crystal  case  functional  remark  result
O interstitial defect in the vicinity of the monoclinic HfO2(001)/a-SiO2 interface  5.4 Å inside a-SiO2 from interface 2, Si coordination number 2 (q = 0) and 2 (q = -2)  HSE06  one site in one model; the defect moves or rebonds away from this site; not converged with the cell's size; this method missed its lab check  effective U for charge state -1 -0.94 eV
Si vacancy near the interface of a SiO2 layer on 4H-SiC(1-100)  0.2 Å from interface 2 inside the 4H-SiC, coordinated by 3 C and 1 O  TASK  one site in one model; the defect moves or rebonds away from this site; a broken-symmetry spin state; the same calculation in HSE06 missed its lab check  effective U for charge state 0 -0.37 eV; effective U for charge state -1 0.72 eV
V_Al near the interface of coherently strained Al0.25Ga0.75N on GaN(0001)  d = 3.5 Å into Al0.25Ga0.75N from interface 2, (000-1) N-face of GaN abutting Al0.25Ga0.75N, NN: 4 N  r2SCAN  one site in one model; the defect moves or rebonds away from this site; a broken-symmetry spin state; the same calculation in HSE06 missed its lab check  effective U for charge state +2 -0.35 eV; effective U for charge state +1 0.03 eV
V_Ga near the interface of pseudomorphic In0.5Ga0.5As on InP(001)  d = 2.3 Å from interface 1 into In0.5Ga0.5As, NN: 4 As  r2SCAN  one site in one model; the defect moves or rebonds away from this site; not converged with the cell's size; the same calculation in HSE06 missed its lab check  effective U for charge state 0 -0.14 eV; effective U for charge state -1 -0.19 eV; effective U for charge state -2 0.33 eV
substitutional N on the O site near the interface of SiO2 on the polar faces of Al0.25Ga0.75N  1.3 Å on the a-SiO2 side of interface 1, Al0.25Ga0.75N(0001) metal face, at a site bonded to 1 Ga + 2 Si  HSE06  one site in one model; this method missed its lab check  effective U for charge state 0 1.41 eV
an Al vacancy near the interface of pseudomorphic Al0.5Ga0.5N on GaN(0001)  1.0 Å into the Al0.5Ga0.5N from interface 2, the N face, (000-1), of GaN against Al0.5Ga0.5N, at a site bonded to 4 N  HISS  one site in one model; a broken-symmetry spin state; the same calculation in HSE06 missed its lab check  effective U for charge state 0 0.19 eV
Si vacancy near the interface of an Al2O3 layer on 4H-SiC(0001)  4.0 Å deep in 4H-SiC from interface 2, Al2O3 on the (000-1) C face, 4-fold C-coordinated site  r2SCAN  one site in one model; the defect moves or rebonds away from this site; includes a wider rearrangement of the stack; involves a charge that breaks a bond of the interface's own; not converged with the cell's size; a broken-symmetry spin state; the same calculation in HSE06 missed its lab check  effective U for charge state -1 -0.37 eV; effective U for charge state -2 -0.94 eV
Zn on Si's site near the interface of pseudomorphic Si0.75Ge0.25 on Si(001)  2.0 Å into the Si from interface 1, at a site bonded to 4 Si  HISS  one site in one model; the same calculation in HSE06 missed its lab check  effective U for charge state -1 0.49 eV
interstitial H near the interface of Al2O3 on cation-terminated In0.5Ga0.5As(001)  7.3 Å into the In0.5Ga0.5As from interface 1, the upper cation-terminated (001) face of In0.5Ga0.5As against Al2O3, bonded to 1 As at charge +1, bonded to 1 Ga at charge -1  HISS  one site in one model; the same calculation in HSE06 missed its lab check  effective U for charge state 0 -0.58 eV
interstitial O near the interface of amorphous Al2O3 on amorphous InGa3Zn2O8  6.9 Å into the amorphous InGa3Zn2O8 from interface 2, bonded to 2 O at charge +2, bonded to 1 Ga + 2 In at charge -2  TASK  one site in one model; includes a wider rearrangement of the stack; the defect moves or rebonds away from this site; not converged with the cell's size; its depth differs with its charge; the same calculation in HSE06 missed its lab check  effective U for charge state 0 -0.56 eV; effective U for charge state -1 0.17 eV
N_O near the a-Al2O3/a-In3GaZn2O8 interface  3-coordinated site (all Al) in amorphous Al2O3, 0.2 Å away from interface 1  HSE06  one site in one model; this method missed its lab check  effective U for charge state 0 -0.28 eV
interstitial O near the a-SiO2/a-InGaZnO4 interface (model 2)  6.3 Å into the amorphous InGaZnO4 from interface 2, bonded to 1 Ga + 1 In + 1 Zn at charge +2, bonded to 1 Ga + 1 In + 1 Zn at charge -2  HSE06  one site in one model; the defect moves or rebonds away from this site; this method missed its lab check  effective U for charge state +1 0.21 eV
V_As near the interface of coherently strained In0.5Ga0.5P on GaAs(001)  d = 7.7 Å from interface 1 into GaAs, NN: 4 Ga  HISS  one site in one model; the same calculation in HSE06 missed its lab check  effective U for charge state +2 -0.20 eV; effective U for charge state +1 0.93 eV; effective U for charge state 0 -0.07 eV
oxygen interstitial near the heterointerface of an amorphous HfO2 film on amorphous InGaZn4O7  2.4 Å deep in the a-HfO2 layer measured from interface 1, with bonds to 3 Hf and 1 O when charged +2, and to 4 Hf when charged -2  TASK  one site in one model; the defect moves or rebonds away from this site; its depth differs with its charge; the same calculation in HSE06 missed its lab check  effective U for charge state +1 -1.50 eV
single silicon vacancy near the boundary between SiO2 and (001) Si0.75Ge0.25 epitaxially strained to Si  Si0.75Ge0.25 side of interface 1, d = 3.5 Å, NN = 1 Ge + 3 Si  r2SCAN  one site in one model; a nearby site is lower; a lower state of another sort isn't counted; includes a wider rearrangement of the stack; not converged with the cell's size; the same calculation in HSE06 missed its lab check  effective U for charge state 0 0.69 eV; effective U for charge state -1 0.31 eV
missing N atom near the interface of an Al2O3 film on Al0.25Ga0.75N(0001)  0.9-Å depth in Al0.25Ga0.75N relative to interface 2, (000-1) (N-polar) Al0.25Ga0.75N face adjoining Al2O3, bonded to 1 Al plus 3 Ga atoms  HSE06  one site in one model; this method missed its lab check  effective U for charge state +1 2.66 eV; effective U for charge state 0 0.39 eV
near-interface nitrogen vacancy in the hBN/monolayer WSe2 heterostructure  1.9 Å into the h-BN from interface 1, at a site bonded to 3 B  HSE06+D3(BJ)  one site in one model; includes a wider rearrangement of the stack; not converged with the cell's size; this method missed its lab check  effective U for charge state 0 0.56 eV
a Ga vacancy near the interface of Si3N4 on the polar faces of Al0.25Ga0.75N  5.8 Å into the Al0.25Ga0.75N from interface 1, the metal face, (0001), of Al0.25Ga0.75N against Si3N4, at a site bonded to 4 N  TASK  one site in one model; the defect moves or rebonds away from this site; the same calculation in HSE06 missed its lab check  effective U for charge state +3 0.60 eV; effective U for charge state +2 0.00 eV; effective U for charge state +1 -0.72 eV; effective U for charge state 0 1.17 eV
O vacancy near the interface of monoclinic ZrO2(001) on amorphous SiO2  2.6 Å into monoclinic ZrO2 from interface 2, site bonded to 4 Zr  HISS  one site in one model; the same calculation in HSE06 missed its lab check  effective U for charge state +1 0.21 eV
a Ge vacancy near the interface of SiO2 on Si0.5Ge0.5(001) strained to Si  2.0 Å into the Si0.5Ge0.5 from interface 2, at a site bonded to 1 Ge + 3 Si  TASK  one site in one model; a nearby site is lower; a lower state of another sort isn't counted; the defect moves or rebonds away from this site; includes a wider rearrangement of the stack; not converged with the cell's size; the same calculation in HSE06 missed its lab check  effective U for charge state -1 0.10 eV
interstitial H near the HfO2/Ga-terminated GaAs(001) interface  5.4 Å into the GaAs from interface 2, the lower cation-terminated (001) face of GaAs against HfO2, bonded to 1 As + 1 Ga at charge +1, bonded to 1 Ga at charge -1  r2SCAN  one site in one model; its depth differs with its charge; the same calculation in HSE06 missed its lab check  effective U for charge state 0 -0.59 eV
V_Ge near the Al2O3/Ge(001) interface  on the Ge side, 3.3 Å from interface 1 (Al2O3 on the top (001) face of Ge), site with 4 Ge nearest neighbors  HSE06  one site in one model; includes a wider rearrangement of the stack; the defect moves or rebonds away from this site; its rebonding leaves an atom further out short of a bond; not converged with the cell's size; a charge may be bound only by the small cell; this method missed its lab check  effective U for charge state 0 0.72 eV; effective U for charge state -1 0.09 eV
N on O's site near the interface of amorphous Al2O3 on amorphous InGaZn4O7  0.0 Å into the amorphous Al2O3 from interface 1, at a site bonded to 2 Al + 2 Zn  TASK  one site in one model; includes a wider rearrangement of the stack; not converged with the cell's size; the same calculation in HSE06 missed its lab check  effective U for charge state +2 0.79 eV; effective U for charge state +1 0.22 eV
Zn_Al near the a-Al2O3/a-InGaZnO4 interface  5-coordinated site (all O) in amorphous Al2O3, 5.0 Å away from interface 1  TASK  one site in one model; not converged with the cell's size; the same calculation in HSE06 missed its lab check  effective U for charge state 0 0.82 eV